Calculated properties

With EAM (force field), we obtain for AlCuTi2 in Pmmm (remark: doubtful: it relaxed to a cell whose proportions differ from the given one's by over 8%; without LO-TO splitting) a top optical phonon of 299 cm⁻¹.
With MACE-MPA-0+D3(BJ) (machine-learned potential), we obtain for HfLiScSe4 in Imma (remark: without LO-TO splitting) a top optical phonon of 358 cm⁻¹.
With DFT-PBEsol, we obtain for Sc8Si in I4/mmm (remark: without LO-TO splitting) a top optical phonon of 232 cm⁻¹.
With MACE-MPA-0+D3(BJ) (machine-learned potential), we obtain for C2H7ClN4O4Te in P-1 (remark: without LO-TO splitting) a top optical phonon of 3547 cm⁻¹.